- Si0.5Ge0.5(100)-(2×1) surface, each dimer atom capped by one F, etch step (*Ge)SiF3 + *Ge-F → *Ge + *Ge + SiF4(g) (SiF4 leaving, with a neighbour's F; once the site has reacted with 2 F2), starting geometry around one Si atom: Si-F bonds of 1.56, 1.59 and 1.59 Å, Si-Ge bond of 2.36 Å, in a cell of 1.22 nm²: rev-vdW-DF2//r²SCAN+rVV10 (remark: r2SCAN+rVV10 missed its lab check on desorption; one random arrangement of the alloy) ΔE_rxn including desorption of the products -0.65 eV, reaction energy of the product desorption step 0.36 eV
- bare NiAl(110), surface Al atom (bonded to 6 Ni and 4 Al, and to O and C of the adsorbate; 0.1 Å above the adsorbate-free surface's top heavy atom) beside reacted Cr(CO)6 (split into C5CrO5 (on Al and Ni) and CO (on Ni)), coverage 1.08 per nm²: r²SCAN ΔSCF on r²SCAN+rVV10 geometries (remark: its lab check passed, but had no case like this; other products may be lower) ΔE_B(Al 2p3/2) relative to the substrate line 0.60 eV, initial-state contribution to the Al 2p3/2 core-level shift relative to the substrate peak 0.51 eV, relaxation contribution to the Al 2p3/2 chemical shift with respect to the substrate peak 0.09 eV
- an isolated pair of neutral Li and Al atoms, lowest electronic state found, classical scattering by the repulsive part of the potential, Al striking Li at rest, by laboratory energy: scalar-relativistic r²SCAN (remark: not checked against measurements) nuclear contribution to the stopping cross section at 489 eV 212 eV Å², nuclear contribution to the stopping cross section at 1466 eV 299 eV Å², nuclear contribution to the stopping cross section at 4888 eV 321 eV Å², nuclear contribution to the stopping cross section at 14663 eV 290 eV Å²
- a-Al2O3 with a surface OH coverage of 7.2 per nm², reaction Mo(CO)6 → Mo(CO)5* + CO at a full inhibitor layer of HCOOH (bound by HCOOH + OH* → CHO2* + H2O; 4.5 per nm²), less one molecule per cell,, A = 1.11 nm², P = 10 Pa: transition-state theory on ωB97M-V//r²SCAN+rVV10 (remark: not checked against measurements; one patch of a glass that a learned potential made; the slab has a lower form; with estimated vibrations) log10 of the first-order rate constant for reaction of the adsorbed species, in s⁻¹, at 250 °C 0.2
- thermal ALD of Ir on Ir(111) from Ir(MeCp)(cod), then H2O, doses: 10 Pa for 2 s then 100 Pa for 10 s, with 5 s purges, cod: 1,5-cyclooctadiene: a mean-field microkinetic model on r²SCAN+rVV10//rev-vdW-DF2 (worse than guessing on published processes) (remark: this model missed its lab check; the model has no sink for the precursor's carbon, so any that stays limits growth; no sign that the precursor is stable; near this end, may be a numerical spike; near this end, a gap in growth may be false, as a full layer can jam in the model) ALD window upper limit (scan range 50–400 °C) 375 °C
- gas-phase ion-pair formation e⁻ + PMe2(NHMe) → PMe2⁻ + NHMe⁺ (rearranged) + e⁻: r²SCAN-D4//ωB97X-D3(BJ) (remark: not checked against measurements) thermodynamic threshold energy at 0 K 8.62 eV
- 4H-SiC [P6_3mc], Mo-on-Si substitution (Mo_Si), at a cubic (k) Si lattice site, total spin moment 0 μB in the +2 charge state and 1 μB in the +1 charge state: DD-r²SCAN + one-dimensional multiphonon theory with HSE06 coupling (remark: such values missed their lab check badly, and real capture can be far faster) hole trapping cross-section at 300 K, direct multiphonon mechanism, trap charge +1 before capture 1.8e-19 cm²
- Ruddlesden-Popper Sr5Ti4O13, (001) film at -3% biaxial strain, space group Ccce, the ideal Ruddlesden-Popper cell's axes a ≤ b: GGA-PBEsol (remark: the same calculation in r2SCAN+rVV10 missed its lab check; r2SCAN+rVV10 missed a lab check of how strain shifts anatase's soft mode) soft-mode frequency ω_s in the a direction 139 cm⁻¹, wavenumber of the soft transverse optical phonon polarised along b 139 cm⁻¹, soft-mode frequency (E ∥ c) 101 cm⁻¹, ratio of the soft-mode dielectric strength to the ionic permittivity along a 0.11, fraction of the b-axis ionic permittivity due to the soft mode 0.11, soft-mode fraction of the ionic dielectric constant along c 0.41
- gas-phase reaction TaF4(OEt) → TaF3(OEt) + F: a collision-limit estimate on CCSD(T)//PBE0-D3(BJ) (remark: not checked against measurements) log10 of the upper-bound first-order rate constant (s⁻¹) in the high-pressure limit at 200 °C -47.9, log10 of the upper-bound first-order rate constant (s⁻¹) in the high-pressure limit at 300 °C -36.5, log10 of the upper-bound first-order rate constant (s⁻¹) in the high-pressure limit at 400 °C -28.5
- CH3CH2CH2C* dissociation to CH3CH2CHC* + H* at the (0001) surface of ruthenium: r²SCAN+rVV10//rev-vdW-DF2 (remark: not checked against measurements) reaction energy with each species adsorbed separately -0.34 eV
- amorphous oxide with a metal composition of In:Ga:Zn = 3:2:1, defect-free, melt-quenched sample 2: r²SCAN ΔSCF (remark: such values missed their lab check; a learned potential made the glass) Δ(ΔBE) vs. crystalline In2O3 (mean O 1s BE minus mean In 3d BE) 0.01 eV, shift in the mean binding-energy separation (O 1s minus Ga 2p) with respect to crystalline β-Ga2O3 -0.33 eV, Δ(ΔBE) vs. crystalline ZnO (mean O 1s BE minus mean Zn 2p BE) -0.39 eV
- cyclo[C(CH3)(SiCl2)CHCHCHCH]* → MeCp* + SiCl2* on Si-terminated PtSi(011) (b < a < c): RPBE//rev-vdW-DF2 (remark: not checked against measurements) reaction energy with each species adsorbed separately 0.08 eV